Simulation summary

When Tl substituting for Al (5-fold site) in CaZn2Al2 (Cmme) (1 in 12) is calculated with PET-MAD-S 1.6 (machine-learned potential), the ΔE_sub is 0.35 eV.

We ran r²SCAN+rVV10 on the neutral tin vacancy (site 1 of 2) in HfSn2PtS8 (P3m1, No. 156) (36-atom cell, from the pure elements) and found that its energy of formation is 3.77 eV.

When V6TeSe (Pm-3) is calculated with DFT-PBEsol, the compression modulus is 195 GPa.

We ran r²SCAN+SOC on neutral carbon in an interstitial position in Pd8Si2P (P-1, No. 2) (33-atom cell, from the pure elements) (remark: doubtful: it includes the strain energy of another functional's geometry) and found that its energy of formation is 2.70 eV.

We ran r²SCAN+SOC on the (1 1 0) face of TaAu2Cu (P4/mmm, No. 123) (8.2 Å film) and found that its calculated bandgap energy is 0.00 eV.

We ran hybrid DFT (HSE06) on the (100) surface of YScCu (P4/nmm) (11.1 Å film) (remark: doubtful: it includes the strain energy of another functional's geometry) and found that its surface energy γ is 1.22 J m-2.

We ran DFT-PBEsol on an yttrium-for-calcium substitution (16-fold site) in Ca2Pt5P2 (P4/mmm, No. 123) (1 in 8) and found that its mean density of states in a window of roughly ±0.4 eV centred on EF is 0.297 states/eV per atom.

When a hafnium-for-nickel substitution in fluorite-type NiSi2 (1 in 8) is calculated with DFT (r2SCAN), the ⟨d⟩ from the doped site to its 8 NNs is 2.607 Å and the relative change in volume per atom is 5.862 %.

When Hf2Zr2S7Te (Pm) is calculated with BEEF-vdW, the mean density of states in a window of roughly ±0.4 eV centred on EF is 0.159 states/eV per atom.

We ran DFT (r2SCAN) on the (1 1 0) face of YSc4 (I4/m, No. 87) (20.7 Å film) and found that its mean density of states in a window of roughly ±0.2 eV centred on EF is 1.828 states/eV per atom.

When CdAlCl4 (P-1, No. 2) is calculated with r²SCAN+D3(BJ), the CBM effective mass is 0.79 m0.

We ran DFT-PBEsol on AgCuIn2Se4 (I-42m, No. 121) and found that its volume is 25.6 Å³ per atom.

When a neutral Ni-on-Ti antisite in Ti2Ni3Cu (P-3m1) (36-atom cell, from the pure elements) is calculated with DFT (LDA) (remark: doubtful: it includes the strain energy of another functional's geometry), the energy of formation is 0.46 eV.

When ScZrIn (P63/mmc) is calculated with HSEsol+SOC, the calculated bandgap energy is 0.00 eV.

We ran DFT (r2SCAN) on HfZrTaTiO8 (P2, No. 3) and found that its magnetization M is 0.08 Bohr magnetons per atom.

We ran DFT (r2SCAN) on a neutral Sr vacancy (14-fold site) in Sr5Al6 (P-6m2) (33-atom cell) and found that its average displacement of first-nearest-neighbor atoms away from the defect site is -0.100 Å and its largest atomic shift in the host crystal is 0.592 Å.